Calculated properties

crystal & space group & system & functional & remark & result \\
\hline
MgZnSSe & Pm, no. 6 & biaxially strained by +1.6% in the (001) plane & DFT (PBEsol) & - & computed bandgap energy 1.90 eV \\
Ru2P2SeS & P-1, no. 2 & P-1 chemical order, 57% hetero-pairs & r2SCAN meta-GGA & - & atomic volume 15.7 A^3/atom \\
LaMn2GeSi & I4mm, no. 107 & biaxially strained by +0.5% in the (001) plane & WC & - & magnetic moment 0.70 μB per atom \\
KZnF3 (potassium zinc fluoride) & Pm-3m, no. 221 & with the lattice vectors of KPdF3 & r2SCAN meta-GGA & - & ⟨d_NN⟩ 2.294 Å; average of the 6 shortest interatomic distances from the Zn site 2.119 Å \\
Sc5HfN5 & C2/m & - & r2SCAN meta-GGA & - & shortest Hf–neighbor distance in the first coordination shell 2.240 Å; longest Hf bond length in the first coordination shell 2.250 Å \\
In3GaP3Sb & Cm & +3% uniaxial strain along [010] & r2SCAN meta-GGA & - & atomic volume 26.7 A^3/atom \\
C2F3N & Cmc21, no. 36 & external pressure of 3 GPa & DFT-LDA & - & effective mass of electrons 2.00 m_e \\
Ba2ZnF6 & I4/mmm & -1% biaxial strain in the (110) plane & DFT (PBEsol) & doubtful & directionally averaged hole effective mass (harmonic mean) 4.379 m_e \\
BaMn2F6 & P-31m, no. 162 & two-up, one-down spin sequence & DFT (PBEsol) & - & ⟨d_NN⟩ 2.164 Å \\
AlCrRh4Ga2 & P4/mmm, no. 123 & external pressure of 9 GPa & DFT (PBEsol) & - & magnetic moment 0.00 μB per atom \\
Pd3Au2Ga2 & C2/m, no. 12 & - & HSE06 hybrid DFT & - & atomic volume 16.1 A^3/atom \\
AgTaF6 (silver hexafluorotantalate) & P42/mcm, no. 132 & - & r2SCAN0+SOC & - & computed minimum vertical band gap 6.579 eV \\
Hg2Zn2STe3 & R3m, no. 160 & - & r2SCAN meta-GGA & - & formation enthalpy -0.35 eV/atom \\
Y3ZnGa2 & I4/mmm & I4/mmm order with 67% unlike pairs & PET-MAD-S 1.6 (machine-learned potential) & - & transverse wave speed c_T in a polycrystalline solid 2.303 km/s; Debye temperature Θ_D from the average sound velocity 270.3 K \\
WP4 & C2/c, no. 15 & - & r2SCAN+rVV10 & doubtful: it includes the strain energy of another functional's geometry & formation enthalpy -0.30 eV/atom \\
Cd4HgSe5 & I-4, no. 82 & - & Stillinger-Weber (force field) & - & elastic stiffness c44 32.96 GPa; polycrystalline Poisson's ratio ν (Hill average) 0.273; aggregate compressional wave velocity V_P 3.817 km/s; transverse wave speed c_T in a polycrystalline solid 2.133 km/s; Debye temperature Θ_D from the average sound velocity 233.4 K \\